First-principles data

rhombohedral B<sub>2</sub>Ga<sub>2</sub>Al<sub>3</sub>As<sub>7</sub> (R3m)
functional: DFT (r2SCAN)
hole mass (harmonic mean over directions): 0.174 m_e